Computed values

L11 NiCu by isotropic Eliashberg theory in PBEsol -> isotropic Eliashberg Tc 0.0 K